Calculated properties

Formula  Theory  Remark  Result
amorphous 80.7SiO2–13.6B2O3–5.7TiO2 (mol%)  r2SCAN with HSE06's shift  a learned potential made the glass  refractive index at 633 nm 1.466
amorphous Si0.62La0.17Al0.16Y0.05O0.905N0.603  r2SCAN+rVV10  a learned potential made the glass  mass per unit volume 3.786 g/cm^3; E 124 GPa; mean cationic coordination number ⟨CN⟩ 4.72; average bond length d_avg 1.992 Å; formation energy per atom (E_form) -2.41 eV atom⁻¹
amorphous 56ZnO-44SnO2 (mol%)  r2SCAN+rVV10  a learned potential made the glass  mass per unit volume 6.145 g/cm^3; E 110 GPa; mean cationic coordination number ⟨CN⟩ 4.98; average bond length d_avg 2.031 Å; formation energy per atom (E_form) -1.67 eV atom⁻¹
amorphous 54.6ZrO2–36.1TiO2–9.3Bi2O3 (mol%)  r2SCAN with HSE06's shift  a learned potential made the glass  calculated band gap energy by the Tauc method 4.02 eV; refractive index at 633 nm 2.304
amorphous 69.3HfO2–30.7Al2O3 (mol%)  r2SCAN with HSE06's shift  a learned potential made the glass  calculated band gap energy by the Tauc method 5.82 eV; refractive index at 633 nm 1.919
amorphous 71SiO2–17.4Al2O3–11.6Y2O3 (mol%)  a learned potential  -  density (d) 2.898 g/cm^3; atomic density (N) 72.13 atoms/nm³; mean cationic coordination number 4.495
amorphous Si0.69Al0.17Ca0.14O1.183N0.394  r2SCAN+rVV10  a learned potential made the glass  mass per unit volume 2.695 g/cm^3; E 113 GPa; mean cationic coordination number ⟨CN⟩ 4.37; average bond length d_avg 1.845 Å; formation energy per atom (E_form) -2.54 eV atom⁻¹
amorphous Zn51Si30W19 oxide  r2SCAN with HSE06's shift  a learned potential made the glass  calculated band gap energy by the Tauc method 4.45 eV; refractive index at 633 nm 1.789